monoclinic HfO2, space group P21/c, with Sn substituted on 3.12% of the cation sublattice, stress-free, one quasi-random Hf31SnO64 cell | DFT-HSE06 | mean static permittivity (at fixed strain): 17.0 | lowest principal static permittivity (at fixed strain): 14.3 | middle principal static permittivity (at fixed strain): 17.5 | highest principal static permittivity (at fixed strain): 19.3
gas-phase dissociative electron attachment e⁻ + ZrCp(NMe2) → ZrCp + NMe2⁻ | ωB97M-V//ωB97X-D3(BJ) (remark: not checked against measurements; a ground state's spin is unsure) | thermochemical threshold energy at 0 K: 3.35 eV
bare InP(110), reaction CBr4(g) → CBr3* + Br* (dissociative adsorption; CBr3 goes to the P atom and Br to the In atom) at two top atoms that surface each other across a trough (bare In and bare P), 1.47 nm² cell | rev-vdW-DF2//r2SCAN+rVV10 (remark: r2SCAN+rVV10 missed its lab check on barriers; its electronic state is in doubt; other bonds change too) | reverse barrier: 1.70 eV
dissociation of adsorbed MoOCl3 into MoCl3* and O* on Si-terminated t-MoSi2(112) (tetragonal) | harmonic transition-state theory on optB88-vdW//rev-vdW-DF2 (remark: the same calculation in rev-vdW-DF2 missed its lab check on barriers; the saddle has no imaginary mode on a rigid slab; it probably has a faster way to split) | log10 of the forward rate constant in s⁻¹ (200 °C): 9.0 | log10 of the forward rate constant in s⁻¹ (300 °C): 9.6 | log10 of the forward rate constant in s⁻¹ (400 °C): 10.1 | log10 of the backward rate constant in s⁻¹ (300 °C, per site at unit coverages): 0.0 | log10 of the reaction probability per collision from the gas (300 °C): 0.0